First-principles data

DFT-LDA predicts that In2Ga4PAs5 (P3m1) has a V/N of 23.5 Å³/atom.
r2SCAN meta-GGA predicts that Al$_6$P$_5$As (#156) has an average electron effective mass of 0.32 m0.
DFT (PBEsol) gives TlInCl$_3$ (#146) a lowest ω$_{opt}$(Γ) (< 0 if imaginary) of 32.22 1/cm, a direction-averaged optical dielectric constant of 4.288 and a long-wavelength refractive index n$_∞$ averaged over polarisation directions of 2.071.
optB88-vdW gives Nb$_3$Ru$_4$Cu (#139) a formation energy per atom of -0.20 eV per atom.
optB86b-vdW gives ScMnNi$_2$ (#123) an electronic density of states near the Fermi level (within about 0.4 eV) of 0.719 states/eV per atom, a spin polarisation near the Fermi level of -54.57 % and a largest local spin magnetic moment μ$_{spin}$ of 3.424 Bohr magnetons.
MACE-MPA-0 (machine-learned potential) gives Mo$_3$Cu (#223) a V/N of 15.1 Å³/atom.
rev-vdW-DF2 gives Na3Hg2In3Te8 (P-4) a V/N of 38.7 Å³/atom.
HSE06 hybrid DFT predicts that In$_5$GaAl$_2$O$_{12}$ (#1) (ε$_{biax}$ = +2% in the (100) plane) has a calculated min. direct gap of 3.473 eV.
PBEsol+DMFT predicts that Nb$_2$Ni (#69) has a calculated band gap of 0.00 eV.
r2SCAN meta-GGA predicts that BaIr (#166) (pressurized to 2 GPa) (remark: doubtful: the run may have ended in a false, metastable or unconverged electronic or spin state) has a V/N of 33.4 Å³/atom.
vdW-DF gives Cs3KAu2P2 (Pm) a V/N of 35.7 Å³/atom.
DFT (PBEsol) gives Nb2CrZn (P4/mmm) an electronic density of states near the Fermi level (within about 0.2 eV) of 0.513 states/eV per atom.
HSE12 predicts that HfTiN$_2$O (#107) (ε$_{biax}$ = -1.6% in the (110) plane) has a calculated band gap of 2.34 eV.
PET-OMat-S (machine-learned potential) predicts that TaP (#189) has a formation energy per atom of -0.30 eV per atom.
DFT (PBEsol) gives YRuSi (#129) (in the unit cell of YNiSi) a phonon contribution to the basal-plane electrical resistivity at room temperature of 30.75 uOhm cm, a phonon resistivity ρ$_{ph}$ parallel to c at room temperature of 33.13 uOhm cm, a λ$_e$-ph of 0.392 and a 300 K electron mean free path of 4.397 nm.
PET-OMAD-S (machine-learned potential) predicts that Sc$_6$AlN$_7$ (#71) (ε$_{biax}$ = -1.6% in the (001) plane) (remark: without LO-TO splitting) has a maximum zone-center phonon frequency (no LO-TO splitting) of 706 1/cm.
DFT-LDA predicts that Pb$_3$SnSe$_4$ (#12) has a V/N of 27.1 Å³/atom.
WC predicts that LuAgZn$_2$ (#166) (in the unit cell of LaAgZn$_2$) has a calculated band gap of 0.00 eV.
HSE06+BSE predicts that CaIn$_2$TiO$_6$ (#146) (pressurized to 3 GPa) (remark: doubtful: the reference from which the result counts may be unsound) has an exciton binding energy (lowest direct state) of 0.469 eV.
DFT (PBEsol) predicts that Sn6STe5 (P-3m1) has a bulk modulus B of 49 GPa.
DFT (PBEsol) gives Sb$_2$SiO$_5$ (#36) an average electron effective mass of 0.39 m0.
DFT (PBEsol) predicts that orthorhombic ordered In$_{0.25}$Ga$_{0.25}$Al$_{0.5}$P (Amm2, orthorhombic) ((001) plane strained biaxially by -0.5%) has a calculated band gap of 1.29 eV.
DFT (PBEsol) gives Ag$_2$B$_2$Se$_3$S (#1) a direction-averaged hole mass m$_h$ (harmonic mean) of 0.593 m0, a VRH shear modulus G of 13.67 GPa, an isotropic Young's modulus in the Voigt–Reuss–Hill (VRH) scheme of 34.63 GPa, a maximum zone-centre vibrational frequency of the computational cell of 747.0 1/cm, a formation energy referenced to the C2/c phases of AgBS$_2$ and AgBSe$_2$ of 2.286 meV/atom and a Poisson's ratio (Voigt–Reuss–Hill average) of 0.267.
rVV10 predicts that TaMn$_2$S$_6$ (#12) has a bulk modulus B of 43 GPa.